Simulation summary

With LDA, we obtain for CdSe (Fm-3m) a N(E) within ~0.4 eV of E_F of 0.405 states/eV per atom.
With PBEsol, we obtain for ZrTi4HfN6 (P3m1) a N(E) within ~0.4 eV of E_F of 0.375 states/eV per atom, a polycrystalline shear modulus in the Voigt-Reuss-Hill approximation of 184.5 GPa, a Young's modulus (Voigt–Reuss–Hill average) of 455.1 GPa, an elastic stiffness coefficient c11 of 511.1 GPa, an elastic stiffness coefficient c12 of 142.7 GPa and an elastic stiffness coefficient c13 of 190.5 GPa.